Computed values

crystal  symmetry  case  method  remark  result
Al4 Ca1  I4/mmm  vacancies created by randomly removing Al atoms, defect-to-lattice-site ratio 6.0:100, corresponding to 8% of the aluminum positions  PBEsol  the lattice partly rebuilt itself on relaxing; a cell changed shape, which a film might not allow  smallest nearest-neighbour separation between calcium atoms 3.88 Å; smallest separation between any calcium atom and its nearest aluminum neighbour 3.04 Å; smallest nearest-neighbour separation between aluminum atoms 2.50 Å
Cu2O(100) with 5.6 bridging OH per nm² (a model of copper's native oxide)  -  reaction HfCl4 → HfCl3* + Cl* at a full inhibitor layer of 3-hexyne (bound by hexyne + H* → C6H11*; 2.8 per nm²), less one molecule per cell,, 1.43 nm² cell, gas at 10 Pa  transition-state theory on r2SCAN+rVV10  not checked against measurements; from a constrained structure, not a true saddle; the product can fall back, so it assumes a further step that takes 1 s; with estimated vibrations  base-10 logarithm of the per-site net rate in s⁻¹ at 150 °C, assuming no competing reactions 3.5; base-10 logarithm of the per-site net rate in s⁻¹ at 250 °C, assuming no competing reactions 2.9; base-10 logarithm of the per-site net rate in s⁻¹ at 350 °C, assuming no competing reactions 1.2
reaction Al(C2H5)* → Al* + C2H5* on Al-terminated RuAl(100)  -  -  optB88-vdW//rev-vdW-DF2  the same calculation in rev-vdW-DF2 missed its lab check  activation energy from the adsorbed reactant 0.06 eV
vacancy-compensated Er-doped Pca2₁ Hf$_{0.5}$Zr$_{0.5}$O$_2$, Er on 12.5% of cation sites and vacancies on 3.12% of O sites  -  fully relaxed, one Hf$_{14}$Zr$_{14}$Er$_4$O$_{62}$ special quasirandom structure (SQS), single-domain, x_1 along the long axis and x_3 along P, with P referenced to fluorite  r2SCAN+rVV10  functionals disagree widely  clamped-ion piezoelectric coefficient e33 0.50 C/m²; e33, ionic part -1.22 C/m²
amorphous In2O3  -  O atom (neighbours In at 2.15 Å (which has 5 O), In at 2.16 Å (4 O), In at 2.23 Å (5 O), In at 2.30 Å (7 O); 2.69 Å from the defect) at an O vacancy holding two H (charge 0; as two H on metals; the missing O was bonded to 4 In; nearest metals In at 2.1 Å, In at 2.4 Å, In at 2.7 Å, In at 2.8 Å and In at 3.5 Å)  HSE06 on r2SCAN geometries  such values missed their lab check; a learned potential made the glass; includes a lasting rearrangement of the glass  ¹⁷O quadrupolar coupling constant C_Q -2.82 MHz; EFG tensor asymmetry 0.74
Si/V_C-graphene (one Si atom, single vacancy, free-standing sheet)  -  at the landing position  r2SCAN+rVV10  -  frozen-sheet ν̃_harm of the highest guest mode 647 cm⁻¹; 2nd highest harmonic normal-mode frequency of the guest with all host atoms fixed 646 cm⁻¹; guest harmonic frequency ω (mode 3 in descending order, sheet held stationary) 296 cm⁻¹
gas-phase dissociative electron attachment e⁻ + SiH2F(NsBu2) → SiH2(NsBu2) + F⁻  -  -  ωB97M-V//ωB97X-D3(BJ)  not checked against measurements  0 K thermochemical threshold energy 3.37 eV
hydroxyl-terminated monoclinic HfO$_2$($\bar{1}$11) with 2.3 terminal and 2.3 bridged OH per nm²  -  gain peak (mostly the antisymmetric deformation of CH3 bonded to N; the higher in wavenumber of 2 such) in the infrared difference spectrum (after less before, reacting groups only, field normal to the surface, 20 cm-1 line width) of the step O-H* + SiMe2(NMe2)2 → O-SiMe2(NMe2)* + HNMe2, 1.3 nm² per periodic cell  r2SCAN+rVV10  such values missed their lab check in r2SCAN+rVV10; the product may have lower forms  ω$_{harm}$ 1503 cm⁻¹
clean (10$\bar{1}$0)-oriented slab of wurtzite ZnO  -  reaction Zn* + CF3COOH(g) → Zn(CF3COO)* + H* (on O) at a top Zn atom (originally bonded to 3 O), 1.34 nm² slab cell  HSE06-D3(BJ)//r2SCAN+rVV10  not checked against measurements  reaction energy of the ligand's uptake -2.48 eV
Ge1 Lu1 Pd2  Pnma  structure relaxed with r2SCAN, axes chosen so that a > b > c  PBEsol  -  ballistic-limit conductance per cross-sectional area, current crossing the (001) plane 0.199 ×10¹⁵ S/m²; ballistic-limit conductance per cross-sectional area, current crossing the (100) plane 0.200 ×10¹⁵ S/m²; ballistic-limit conductance per cross-sectional area, current crossing the (010) plane 0.314 ×10¹⁵ S/m²; ballistic-limit conductance per cross-sectional area, current crossing the (110) plane 0.255 ×10¹⁵ S/m²; ballistic-limit conductance per cross-sectional area, current crossing the (101) plane 0.206 ×10¹⁵ S/m²; ballistic-limit conductance per cross-sectional area, current crossing the (011) plane 0.237 ×10¹⁵ S/m²
non-crystalline InGaZnO$_4$ formed by cooling at 3 kelvin per picosecond  -  O atom (bonded to 1 In and 2 Ga; 2.86 Å from the defect) at an O vacancy holding two H (charge 0; as two H on metals; the missing O was bonded to 1 In, 1 Ga and 1 Zn; nearest metals Zn at 2.1 Å, In at 2.1 Å, Zn at 2.7 Å, Ga at 3.0 Å and Ga at 3.1 Å)  r²SCAN  such values missed their lab check; a learned potential made the glass; the sign means little, as η is near 1  ¹⁷O quadrupolar coupling constant C_Q 3.55 MHz; EFG tensor asymmetry 0.95
BuPO3H2 adsorbed on bare Co(0001)  -  adsorbed without dissociation, 0.68/nm²  rev-vdW-DF2  the same calculation in r2SCAN+rVV10 missed its lab check  adsorption energy, defined as E(adsorbate/surface) − E(surface) − E(free adsorbate) -1.27 eV
bare Mo(110)  -  (diisopropylamino)silane adsorbed on a full inhibitor layer of (dimethylamino)trimethylsilane (bound by SiMe3(NMe2) → SiC5H14N* + ½ H2; 2.0 per nm²), less one molecule per cell,, 1.54 nm² cell  transition-state theory on r2SCAN+rVV10  not checked against measurements; with estimated vibrations  molecular desorption activation energy from the local Arrhenius slope at 250 °C 3.46 eV; log10 of the desorption prefactor of the molecularly adsorbed species in s⁻¹ at 250 °C 18.7; log10 of the first-order rate constant for molecular desorption in s⁻¹ at 150 °C -22.6; log10 of the first-order rate constant for molecular desorption in s⁻¹ at 250 °C -14.6; log10 of the first-order rate constant for molecular desorption in s⁻¹ at 350 °C -9.3
fluorinated α-Al$_2$O$_3$(0001) with 15.3 F/nm²  -  ligand transfer F* + GeCl4 → Cl* + GeFCl3, which hands Cl to a top Al atom (originally bonded to 3 O and 3 F), 1.37 nm² slab cell  r2SCAN+rVV10  a surface atom is also pulled from its site; the product has a lower form  difference in zero-point vibrational energy between the separated products and the separated reactants -0.02 eV
hydroxylated (101) surface of α-cristobalite SiO$_2$, 4.9 OH nm⁻², all single silanols  -  reaction O-SiMe3* + MoO2Cl2 → O-MoO2Cl* + SiMe3Cl (inhibitor's displacement; following O-H* + SiMe3(NMe2) → O-SiMe3* + HNMe2; the grafted Si is bonded to one O of the surface), in-plane supercell area 1.63 nm²  transition-state theory on ωB97M-V//r2SCAN+rVV10  not checked against measurements  log k (base 10, s⁻¹) referenced to the adsorbed state, T = 300 °C -6.1; log k (base 10, s⁻¹) referenced to the adsorbed state, T = 400 °C -3.6
HF on Al/Ir-terminated IrAl(110)  -  -  RPBE//rev-vdW-DF2  the same calculation in rev-vdW-DF2 missed its lab check  energy of adsorption (negative = exothermic) 0.00 eV